DFT results

- ScSi in Cmcm, Si vacancy: PBEsol + dilute-defect thermodynamics with r²SCAN vibrations (remark: the same calculation in r2SCAN missed its lab check on diffusion in compounds) log10 of the equilibrium concentration per lattice site at 400 °C (stoichiometric crystal) -16.3, log10 of the equilibrium concentration per lattice site at 400 °C (0.2 at.% excess Sc) -2.9, log10 of the equilibrium concentration per lattice site at 400 °C (0.2 at.% excess Si) -23.8
- aluminum amidinate Al(iPr-amd)(CH₃) on the CoAl (110) surface terminated by aluminum and cobalt, iPr-amd: N,N'-diisopropylacetamidinate: rev-vdW-DF2 (remark: some starts fell apart, so it may be short-lived) shortest bond from adsorbate Al to surface Co 2.37 Å, shortest bond from adsorbate Al to surface Al 2.89 Å, shortest bond from adsorbate N to surface Al 2.22 Å, longest Al-C bond length within the adsorbate 2.46 Å, longest C-C bond length within the adsorbate 1.53 Å, longest Al-N bond length within the adsorbate 2.04 Å
- reaction In(SiH₃)₂(g) + e⁻ → In(SiH₃)(g) + SiH₃⁺(g) + 2e⁻: B2GP-PLYP-D3(BJ)//ωB97X-D3(BJ) (remark: not checked against measurements) thermochemical threshold energy at 0 K 9.25 eV
- CHCHCHCHCCH(ads) → CHCCHCHCCH(ads) + H(ads) on the Mo(111) surface: rev-vdW-DF2 (remark: this method missed its lab check) activation barrier from the adsorbed reactant 0.15 eV
- F/H-terminated GaN(101̄0) (one F per surface Ga, one H per surface N), etch step *NH + HCl(g) → Cl (on 1 Ga) + *NH-H (HCl splitting its H-Cl bond), supercell cross-section 0.99 nm²: r²SCAN+rVV10 (remark: not checked against measurements) activation barrier (from the adsorbed state) 1.89 eV, transition-state energy (relative to the separated reactants) 1.39 eV, reverse barrier 0.52 eV
- V_O–2H complex near the interface of a-Al₂O₃ on a-InGa₃Zn₂O₈, a-Al₂O₃ side of interface 1, d = 5.2 Å: r²SCAN (remark: one site in one model; a lower structure may be missing; the passivant doesn't stay bonded at the defect; not checked against measurements) binding energy (positive if bound) relative to 2 separate atoms of interstitial H 4.1 Å into the amorphous Al2O3 (Fermi level at the VBM of amorphous InGa3Zn2O8) 0.11 eV, binding energy (positive if bound) relative to 2 separate atoms of interstitial H 4.1 Å into the amorphous Al2O3 (Fermi level at mid-gap of amorphous InGa3Zn2O8) 0.11 eV
- interstitial O near the interface of amorphous SiO2 on amorphous InGaZnO4, 1.6 Å into the amorphous SiO2 from interface 2, bonded to 2 O at charge +2, bonded to 2 Si at charge -2: HSE06 (remark: one site in one model; its depth differs with its charge) net spin moment (charge state +1) 1 μB, length of the O atom's shortest bond, to O (charge state +1) 1.331 Å, intrinsic atomic orbital (IAO) charge of the O atom (charge state +1) -0.03 e, largest Hirshfeld spin of one atom, on O (charge state +1) 0.77 μB
- gas-phase reaction AlH2(dmap) → AlH2(CH3N(CH2)CH3) + CH3CHO, dmap: 1-dimethylamino-2-propoxide: ωB97M(2)//PBE0-D3(BJ) (remark: the same calculation in ωB97M-V missed its lab check on main-group barriers) activation enthalpy at 298 K (one step) 253.4 kJ/mol
- amorphous In-Ga-Zn-O (In:Ga:Zn = 1:1:4), Ga atom (bonded to 4 O; 3.48 Å from the defect) at an O vacancy (charge +2; the missing O was bonded to 1 In, 1 Ga and 2 Zn; nearest metals Zn at 1.7 Å, Zn at 2.1 Å, Ga at 2.3 Å, In at 2.7 Å and Zn at 3.1 Å): LAK on r²SCAN geometries (remark: such values missed their lab check; a learned potential made the glass) quadrupole coupling C_Q of ⁷¹Ga -8.5 MHz
- the reaction Al(C2H5)Br2* → AlBr2* + C2H5* on Al/Sc-terminated Al3Sc(111): harmonic transition-state theory on RPBE//rev-vdW-DF2 log10 of the forward rate constant in s⁻¹ (200 °C) 1.1, log10 of the forward rate constant in s⁻¹ (300 °C) 2.9, log10 of the forward rate constant in s⁻¹ (400 °C) 4.3, log10 of the backward rate constant in s⁻¹ (300 °C, per site at unit coverages) 6.5, log10 of the reaction probability per collision from the gas (300 °C) -7.0
- O in place of one Si atom 4.9 Å below the Ni/Si-terminated NiSi(111) surface, axes b < a < c, O relaxes off the site: RPBE on rescaled rev-vdW-DF2 geometries (remark: the same calculation in rev-vdW-DF2 missed its lab check on pure metals; a whole plane shifted sideways, so it may depend on the slab's size) substitution energy (O taken from gaseous H2O minus H2, Si returned to solid Si) 3.16 eV
- one platinum atom incorporated in delta-phase Ni₂Si at the nickel lattice site 3.8 Å below the (100) surface terminated by nickel, lattice parameters b < a < c: rev-vdW-DF2 (remark: this method missed its lab check on pure metals; the clean slab may be magnetic) substitution energy (Pt taken from solid Pt, Ni returned to ferromagnetic solid Ni) 0.06 eV
- transformation of H₃PO₄ + Ge(OH)₃(OSiH₃) into P(O)(OH)₂(OGe(OH)₃) + SiH₃(OH) with H2O as the solvent, non-ionized species at 1 mol·L⁻¹ in pure water, solvent not modeled explicitly: LC-ωPBE-D3(BJ)/SMD//B3LYP-D4 (remark: checked against only a few measurements) Gibbs energy of reaction at 25 °C 7.1 kJ/mol
- reaction Ru(chd)(CO)3* + O* → Ru(chd)(CO)2* + CO2* on Ru(0001), chd: 1,3-cyclohexadiene: RPBE//rev-vdW-DF2 (remark: this method puts whole depositions too far uphill) reaction energy (each species adsorbed separately) 0.73 eV
- gaseous GaCpMe, name: (cyclopentadienyl)(methyl)gallium: CCSD(T)//ωB97X-D3(BJ) (remark: not checked against measurements) vertical ionization energy 6.81 eV, adiabatic ionization energy 5.35 eV, vertical electron affinity 0.90 eV, adiabatic electron affinity (the anion is rearranged) 1.70 eV, anion vertical detachment energy (the anion is rearranged) 2.43 eV
- heavily doped InGaZnO₄ (R3m) in which 3.1×10²¹ niobium atoms per cm³ replace 25% of the zinc atoms, crystal with separate Ga and Zn layers, neutral dopants in a periodic supercell, undoped r2SCAN lattice parameters, without SOC: r²SCAN (remark: the same calculation in HSE06 missed its lab check) calculated change in the band gap (undoped host with as many electrons in jellium) -0.003 eV, rise of the absorption edge (undoped host with as many electrons in jellium) 1.999 eV, optical effective mass (undoped host with as many electrons in jellium) 0.656 m_e, unscreened plasma energy (undoped host with as many electrons in jellium) 2.54 eV